Simulation summary

- Be2Ge2PAs3 (C2): r²SCAN+rVV10 mean electron effective mass 0.32 m_e
- monoclinic PbCd3SeS3 (Cm, #8): PBEsol mean electron effective mass 0.33 m_e
- cubic ZrAuGa (F-43m, #216): r²SCAN+SOC mean electron effective mass 0.48 m_e
- Rb2Be8As5P (P2/m): r2SCAN mean electron effective mass 0.32 m_e
- monoclinic Mg3SeS2 (Pm, #6): HSE06 mean electron effective mass 0.25 m_e
- triclinic BaAsP2 (P-1, #2): TPSS mean electron effective mass 0.41 m_e
- triclinic CsPbInBrCl5 (P1, #1): r2SCAN mean electron effective mass 1.18 m_e
- KHfO3 (C2/c): rMS-RPBEl mean electron effective mass 3.01 m_e
- tetragonal Cd5SSe4 (I-4, #82): PBEsol mean electron effective mass 0.06 m_e
- SnO (Pca21), sheet, 2 layers: vdW-DF mean electron effective mass 0.71 m_e
- Hf3ZrS2Se6 (Pm), sheet, 1 layer: r²SCAN+D3(BJ) (remark: doubtful) mean electron effective mass 0.41 m_e
- orthorhombic In2Al2GaAs4Sb (Imm2, #44): r2SCAN mean electron effective mass 0.07 m_e
- monoclinic Sb2TaVO8 (Cm, #8): MS0 mean electron effective mass 2.23 m_e
- MgVO3 (Cmcm): PBEsol (remark: doubtful) mean electron effective mass 2.15 m_e
- monoclinic InSc3O6 (Cm, #8): PBEsol mean electron effective mass 0.62 m_e
- orthorhombic CaO4Cl2 (Ccce, #68): HISS mean electron effective mass 0.78 m_e
- rhombohedral CaHgBr2 (R-3m, #166): rev-vdW-DF2 mean electron effective mass 0.31 m_e
- cubic PdTl2Br6 (Fm-3m, #225): mTASK mean electron effective mass 0.68 m_e
- CaSn2S5 (Pmmn), sheet, 3 layers: r²SCAN+rVV10 mean electron effective mass 0.29 m_e
- rhombohedral Sn3PtS8 (R-3m, #166): r²SCAN+D3(BJ) mean electron effective mass 0.46 m_e
- tetragonal Rb2GeBr2I2 (I4/mmm, #139): r²SCAN+SOC mean electron effective mass 0.19 m_e
- monoclinic Si2AsNO (P21, #4): LAK mean electron effective mass 0.62 m_e
- orthorhombic AgAlSeS (I212121, #24): PBEsol mean electron effective mass 0.17 m_e
- Li2CaBr4 (C2/m): LAK mean electron effective mass 0.40 m_e